Calculated properties

diamond cubic Si (Fd-3m), In on Si's site next to Se on Si's site, charge 0, spin 1/2, about C3v symmetry, nucleus: Si with 4 Si at 2.36 Å, 4.49 Å from the atom with the most spin, mean of 3 alike by HSE06 (remark: probably depends on the cell's size; the isotropic part lacks core polarization) => Si-29 contact hyperfine constant -9.21 MHz, b(²⁹Si) (A∥ = a + 2b) 0.05 MHz
3C-SiC (F-43m), B on Si's site next to B on Si's site, 3C polytype, charge -1, spin 1/2, about Cs symmetry, nucleus: Si with 4 C at 1.88 to 1.90 Å, 4.92 Å from the atom with the most spin, mean of 2 alike by DD-PBE0 on HSE06 geometries (remark: the isotropic part lacks core polarization) => Si-29 contact hyperfine constant -9.98 MHz, b(²⁹Si) (A∥ = a + 2b) -2.24 MHz
alpha-quartz SiO2 (P3221), substitutional S on the O site next to a H interstitial, charge 0, spin 1/2, about C1 symmetry, nucleus: Si with 3 O at 1.60 to 1.61 Å and 1 S at 2.08 Å, 2.91 Å from the atom with the most spin by PBEsol on HSE06 geometries (remark: this charge is never the stable one; the isotropic part lacks core polarization) => Si-29 contact hyperfine constant -8.88 MHz, b(²⁹Si) (A∥ = a + 2b) -1.82 MHz
beta-Si3N4, substitutional Ir on the Si site, charge 0, spin 1/2, about Cs symmetry, nucleus: Si with 4 N at 1.71 to 1.76 Å, 2.97 Å from the atom with the most spin, mean of 2 alike by r2SCAN on HSE06 geometries (remark: the isotropic part lacks core polarization) => Si-29 contact hyperfine constant -15.2 MHz, b(²⁹Si) (A∥ = a + 2b) -1.10 MHz